Computed values

HSE06 on r2SCAN geometries predicts that an O atom (bonded to 1 In, 1 Ga and 1 Zn; 3.77 Å from the defect) at an O vacancy holding one H (charge -1; as H on metal; the missing O was bonded to 2 In and 2 Zn; nearest metals Zn at 2.0 Å, In at 2.0 Å, Zn at 2.2 Å, In at 2.4 Å and Zn at 3.1 Å) in amorphous phase of In-Ga-Zn-O with 5:1:6 cation stoichiometry (remark: such values missed their lab check; a learned potential made the glass; it may ionize in a larger cell; metals trap two of the electrons, and in HSE06 such forms are almost never as stable as charge +1) has a NQCC C_Q for ¹⁷O of 5.27 MHz.
HSE06 on r2SCAN geometries predicts that an O atom (bonded to 4 In at 2.13 to 2.27 Å) in amorphous In-Zn oxide (In:Zn = 1:2) (defect-free, quenched sample 3) (remark: such values missed their lab check; a learned potential made the glass) has a NQCC C_Q for ¹⁷O of 1.96 MHz.
r²SCAN predicts that an O atom (bonded to 3 In and 1 Zn; 3.96 Å from the defect) at interstitial H (charge -1; as a hydroxyl; nearest metals In at 2.6 Å, In at 2.7 Å, In at 2.7 Å, In at 3.0 Å and In at 3.1 Å) in amorphous phase of In-Ga-Zn-O with 4:1:1 cation stoichiometry (remark: such values missed their lab check; a learned potential made the glass; it may ionize in a larger cell; metals trap two of the electrons, and in HSE06 such forms are almost never as stable as charge +1) has a NQCC C_Q for ¹⁷O of -1.39 MHz and an asymmetry η_Q of the quadrupole coupling tensor of 0.45.
LAK on r2SCAN geometries gives an O atom (bonded to 3 In; to 3 In and 1 Zn without the defect; 3.21 Å from the defect) at an O vacancy (charge 0; the missing O was bonded to 1 In and 3 Zn; nearest metals Zn at 1.6 Å, Zn at 2.1 Å, Zn at 2.3 Å, In at 2.6 Å and Zn at 3.3 Å) in amorphous In-Zn oxide (In:Zn = 1:5) (remark: such values missed their lab check; a learned potential made the glass; the sign means little, as η is near 1) a NQCC C_Q for ¹⁷O of 3.67 MHz.
r²SCAN predicts that an O atom (bonded to 1 In, 1 Ga and 1 Zn; 3.14 Å from the defect) at interstitial H (charge -1; as a hydroxyl; nearest metals Zn at 2.3 Å, Ga at 2.3 Å, In at 2.5 Å, Ga at 2.8 Å and Ga at 3.0 Å) in amorphous phase of In-Ga-Zn-O with 1:4:1 cation stoichiometry (remark: such values missed their lab check; a learned potential made the glass; metals trap two of the electrons, and in HSE06 such forms are almost never as stable as charge +1; the sign means little, as η is near 1) has a NQCC C_Q for ¹⁷O of -4.16 MHz and an asymmetry η_Q of the quadrupole coupling tensor of 0.92.
LAK on r2SCAN geometries gives an O atom (bonded to 2 In and 2 Zn; to 2 In and 1 Ga without the defect; 3.05 Å from the defect) at interstitial H (charge -1; as a hydroxyl; nearest metals Ga at 2.3 Å, Zn at 2.4 Å, Zn at 2.7 Å, In at 2.8 Å and Ga at 2.8 Å) in amorphous In-Ga-Zn oxide (In:Ga:Zn = 1:3:2) (remark: such values missed their lab check; a learned potential made the glass; metals trap two of the electrons, and in HSE06 such forms are almost never as stable as charge +1; includes a lasting rearrangement of the glass; the sign means little, as η is near 1) a NQCC C_Q for ¹⁷O of -3.59 MHz.
LAK on r2SCAN geometries gives an O atom (bonded to 1 In, 1 Ga and 1 Zn; 3.21 Å from the defect) at an O vacancy (charge 0; the missing O was bonded to 1 In, 1 Ga and 1 Zn; nearest metals Ga at 1.6 Å, In at 1.6 Å, Zn at 2.0 Å, In at 3.3 Å and Zn at 3.4 Å) in amorphous phase of In-Ga-Zn-O with 2:1:2 cation stoichiometry (remark: such values missed their lab check; a learned potential made the glass) a NQCC C_Q for ¹⁷O of 4.06 MHz.
HSE06 on r2SCAN geometries predicts that an O atom (bonded to 1 Ga and 3 Zn; 3.56 Å from the defect) at interstitial H (charge +1; as a hydroxyl; nearest metals Zn at 2.4 Å, Zn at 2.5 Å, Zn at 2.5 Å, Zn at 2.6 Å and Zn at 2.8 Å) in gallium zinc oxide (amorphous, 1 Ga per 5 Zn) (remark: such values missed their lab check; a learned potential made the glass; includes a lasting rearrangement of the glass) has a NQCC C_Q for ¹⁷O of 2.73 MHz.
r²SCAN gives an O atom (bonded to 2 In and 1 Zn; to 3 In and 1 Zn without the defect; 2.86 Å from the defect) at an O vacancy (charge +2; the missing O was bonded to 3 In; nearest metals In at 2.0 Å, In at 2.3 Å, Zn at 3.3 Å, In at 3.3 Å and In at 3.6 Å) in indium zinc oxide (amorphous, 2 In per 1 Zn) (remark: such values missed their lab check; a learned potential made the glass; the structure isn't a minimum in HSE06; includes a lasting rearrangement of the glass; the sign means little, as η is near 1) a NQCC C_Q for ¹⁷O of 3.46 MHz and an asymmetry η_Q of the quadrupole coupling tensor of 0.96.
LAK on r2SCAN geometries predicts that an O atom (bonded to 1 In and 2 Ga; 2.91 Å from the defect) at interstitial H (charge -1; as a hydroxyl; nearest metals In at 2.5 Å, Ga at 2.6 Å, Ga at 2.6 Å, In at 3.0 Å and Ga at 3.2 Å) in indium gallium oxide (amorphous, 1 In per 5 Ga) (remark: such values missed their lab check; a learned potential made the glass; metals trap two of the electrons, and in HSE06 such forms are almost never as stable as charge +1) has a NQCC C_Q for ¹⁷O of 5.55 MHz.
r²SCAN predicts that an O atom (bonded to 3 In; 3.39 Å from the defect) at an O vacancy holding one H (charge +1; as H on metal; the missing O was bonded to 2 Ga; nearest metals Ga at 1.8 Å, Ga at 2.0 Å, Ga at 2.7 Å, In at 3.3 Å and In at 3.6 Å) in amorphous In-Ga oxide (In:Ga = 1:2) (remark: such values missed their lab check; a learned potential made the glass) has a NQCC C_Q for ¹⁷O of 4.48 MHz and an asymmetry η_Q of the quadrupole coupling tensor of 0.21.
r²SCAN predicts that an O atom (bonded to 1 Ga and 2 Zn; to 1 Ga and 3 Zn without the defect; 1.68 Å from the defect) at interstitial H (charge +1; as a hydroxyl; nearest metals Zn at 2.5 Å, Ga at 2.7 Å, In at 2.8 Å, Zn at 3.0 Å and Zn at 3.1 Å) in amorphous In-Ga-Zn oxide (In:Ga:Zn = 1:3:6) (remark: such values missed their lab check; a learned potential made the glass) has a NQCC C_Q for ¹⁷O of -2.84 MHz and an asymmetry η_Q of the quadrupole coupling tensor of 0.68.